DFT results

GaInCoY₂ [Cm]
functional: PET-OMat-S (machine-learned potential)
volume: 22.2 Å³/atom

(0001) PtRh₃Ir₃ surface [R3̄], slab thickness = 8.8 Å
functional: r2SCAN
surface energy: 2.25 J/m2

(112̄0) MnNaCs₂H₆ surface [P3̄m1], slab thickness = 6.2 Å
functional: MS0
electron affinity: 1.13 eV

In₂ScN₃ [Immm]
functional: PBE0-1/3
calculated widest gap near the Fermi level: 3.110 eV
calculated gap between filled and empty levels: 3.110 eV

Sn₂NiCa₂ [C2/m], neutral Ni_Sn (9-fold site), relative to the pure elements, supercell of 30 atoms
functional: optB86b-vdW
remark: doubtful: it includes the strain energy of another functional's geometry
formation energy: 1.72 eV

Ge₃Si [Pmc2₁]
functional: r2SCAN
volume: 22.0 Å³/atom

2H-GaP, Ni_Ga, 1/18 substitution
functional: PBEsol
remark: doubtful
substitution energy: 1.42 eV

Au₂NiLa [Cmcm]
functional: vdW-DF3-opt2
density of states within about 0.2 eV of the Fermi level: 0.524 states/eV per atom

CrMgP₂O₇ [C2]
functional: PBEsol+DMFT
largest lasting moment of a d shell in the paramagnet: 3.928 μB
largest instantaneous moment of a d shell: 3.967 μB

Nb₂ZrHf₂S₁₀ [P3m1], Bi_Nb (site 1 of 2), 1/6 substitution
functional: r2SCAN
density of states within about 0.4 eV of the Fermi level: 0.332 states/eV per atom

CdSr₂PAs [Cmc2₁]
functional: PBEsol
formation energy: -0.95 eV/atom

(010) Al₄InAs₃Sb₂ surface [Cm], slab thickness = 8.4 Å
functional: HSE12
ionization energy: 5.69 eV

(001) Sc₂SiSe surface [Cmcm], slab thickness = 5.6 Å
functional: PBEsol
work function: 3.49 eV

(001) AgTiZr surface [P4/nmm], slab thickness = 9.3 Å
functional: r2SCAN
density of states within about 0.2 eV of the Fermi level: 1.150 states/eV per atom

SnIn₇Rh₂Ca₂ [P1], small pair separation
functional: r2SCAN
shortest distance between the two Sn atoms: 3.154 Å

Ga₈Te₃Se₅ [Cm]
functional: HSE06+D3(BJ)
calculated widest gap near the Fermi level: 1.402 eV
calculated gap between filled and empty levels: 1.402 eV